Simulation summary

ordered Sn0.75Si0.25C [P-43m], V_C⁰ defect, 32 atoms per supercell, pure elements as reference
functional: PBEsol
ΔEf: 1.53 eV

InBP2 [R3m], neutral B-on-P antisite (4-fold site), 28-atom cell, from the pure elements
functional: PET-MAD-S 1.6 (machine-learned potential)
ΔEf: 1.33 eV

Ta2PdS6 [C2/m], Pd_i⁰ defect, 27 atoms per supercell, pure elements as reference
functional: LDA
remark: doubtful: it includes the strain energy of another functional's geometry
ΔEf: -0.25 eV

dinickel boride (Ni2B) [I4/mcm], H_i⁰ defect, 24-atom simulation cell, B-rich chemical potentials
functional: SevenNet-0 (machine-learned potential)
ΔEf: 1.00 eV

zinc-blende SiGe [F-43m], neutral H interstitial, 54-atom cell, Ge-rich
functional: r2SCAN
remark: doubtful: it includes the strain energy of another functional's geometry
ΔEf: 1.57 eV

ordered In0.75Ga0.25Se0.75S0.25 [P3m1], H_i⁰ defect, 32 atoms per supercell, pure elements as reference
functional: r²SCAN+D4
remark: doubtful: it includes the strain energy of another functional's geometry
ΔEf: 1.40 eV

Sn2SiGe3 [P3m1], V_Ge⁰ defect (next to 1 Ge and 3 Si), 24 atoms per supercell, pure elements as reference
functional: r2SCAN
remark: doubtful: it includes the strain energy of another functional's geometry
ΔEf: 1.78 eV

Y2InGaAl2N6 [P1], neutral N vacancy (site 1 of 6), 36-atom cell, from the pure elements
functional: r2SCAN
remark: doubtful: it includes the strain energy of another functional's geometry
ΔEf: 3.96 eV

GeSb2SeTe3 [R3m], V_Se⁰ defect, 28 atoms per supercell, pure elements as reference
functional: LDA
remark: doubtful: it includes the strain energy of another functional's geometry
ΔEf: 1.76 eV

MgZn2O3 [P3m1], Li_i⁰ defect, 48 atoms per supercell, pure elements as reference
functional: PBE
remark: doubtful
ΔEf: 0.04 eV

bcc iron, N_i⁰ defect, 32 atoms per supercell, pure elements as reference
functional: MACE-MPA-0 (machine-learned potential)
ΔEf: 0.13 eV

2H-silver gallium oxide [P63/mmc], V_Ga⁰ defect, 32 atoms per supercell, pure elements as reference
functional: PET-OMat-S (machine-learned potential)
ΔEf: 7.78 eV